Within DFT (LDA), NScSnTi (space group P63mc, no. 186) is found to have a near-Fermi-level density of states (DOS, window half-width ≈ 0.4 eV) of 0.520 states/eV per atom.
Al2BaSn6Sr3Zn8 (space group Fmm2, no. 42) was studied in DFT (LDA) (remark: doubtful), where its near-Fermi-level density of states (DOS, window half-width ≈ 0.4 eV) equals 0.239 states/eV per atom.
The neutral point defect Va_Te (site 3 of 4) in Se2TaTe2W (space group P3m1, no. 156) (simulation box of 36 atoms) was studied in r2SCAN-L, where its near-Fermi-level density of states (DOS, window half-width ≈ 0.4 eV) equals 0.417 states/eV per atom.
Within DFT (LDA), the point defect Cl_Se (site 2 of 4) in 6R-Se2Ta (space group R3m, no. 160) (1/16 substitution) is found to have a near-Fermi-level density of states (DOS, window half-width ≈ 0.4 eV) of 0.470 states/eV per atom.